Simulation summary

a free-standing (101) film of 12 cation layers cut from polar orthorhombic (Pca21) ZrO2, polar axis c, with 1 × (F⁻ added on the positive face and O replaced by F on the negative face) per 37 Å² cell by r²SCAN+rVV10 (remark: not checked against measurements) -> mean d(M–F_2c) at the P⁺ surface 2.25 Å, mean QTAIM charge of F with 2 nearest-neighbour cations at the polarisation's positive face -0.78 e, mean d(M–O_2c) at the P⁺ surface 2.03 Å, mean QTAIM charge of O with 2 nearest-neighbour cations at the polarisation's positive face -1.27 e, mean d(M–O_3c) at the P⁺ surface 2.17 Å, mean QTAIM charge of O with 3 nearest-neighbour cations at the polarisation's positive face -1.32 e
a free-standing (10-10) film of 6 cation layers cut from wurtzite (P63mc) ZnO, 2×1 cell, with 2 × (O replaced by 2 F) on each face per 34 Å² cell by r²SCAN+rVV10 (remark: not checked against measurements) -> mean cation–F bond length for 2-coordinate F at the surface 1.94 Å, mean Bader charge of 2-coordinate fluorine at the surface -0.73 e, mean cation–F bond length for 3-coordinate F at the surface 2.06 Å, mean Bader charge of 3-coordinate fluorine at the surface -0.78 e, mean cation–O bond length for 3-coordinate O at the surface 1.87 Å, mean Bader charge of 3-coordinate oxygen at the surface -1.22 e
unsupported w-GaN(0001) film (P6_3mc, 3 cation layers), cell: 2×2, cell area: 35 Å², adsorbates per cell: 3 × (F⁻ on positive face + H⁺ on negative face) by r²SCAN+rVV10 (remark: not checked against measurements) -> mean d(M–F_2c) at the P⁺ surface 2.09 Å, mean QTAIM charge of F with 2 nearest-neighbour cations at the polarisation's positive face -0.77 e, mean d(M–N_4c) at the P⁺ surface 1.95 Å, mean QTAIM charge of N with 4 nearest-neighbour cations at the polarisation's positive face -1.58 e
m-Hf0.5Zr0.5O2 (-111) slab in vacuum (P21/c, 5 cation layers), Hf and Zr ordered in alternating planes, 1 × (O → 2 F) per face per 44 Å² surface cell by r²SCAN+rVV10 (remark: not checked against measurements) -> average bond length d_avg of F coordinated to 2 metal atoms at the surface with lower E_vac 2.22 Å, mean net Bader charge of F with 2 nearest-neighbor cations at the face with the lower E_vac -0.77 e, average bond length d_avg of O coordinated to 3 metal atoms at the surface with lower E_vac 2.13 Å, mean net Bader charge of O with 3 nearest-neighbor cations at the face with the lower E_vac -1.30 e, average bond length d_avg of O coordinated to 4 metal atoms at the surface with lower E_vac 2.18 Å, mean net Bader charge of O with 4 nearest-neighbor cations at the face with the lower E_vac -1.34 e